Compound & System & Method & Total intrinsic atomic orbital charge on the outer waters [e] \\
\hline
[Ru(C₂H₆NO)(C₂H₇NO)(H₂O)₂]²⁺ dissolved in water & octahedral, doublet, ligand bound by 1 alcohol O, 1 alcohol OH and 2 amine N, protonated at coordinated alcohol O; ligand, in any protonation state: ethanolamine & ωB97M-V/SMD//B3LYP-D4 with 12 explicit outer waters & 0.43 \\
[Zr(C₂H₅O₂)(OH)(H₂O)₅]²⁺ dissolved in water & capped octahedral, singlet, ligand bound by 1 alcohol O, protonated at alcohol O; ligand, in any protonation state: ethylene glycol & ωB97M-V/SMD//B3LYP-D4 with 12 explicit outer waters & 0.47 \\
aqueous [MoO(H2PO4)(OH)2(H2O)2] & octahedral, doublet, ligand bound by 1 phosphoryl O, protonated at phosphoryl O ×2; ligand, in any protonation state: phosphate & ωB97M-V/SMD//B3LYP-D4 with 12 explicit outer waters & 0.19 \\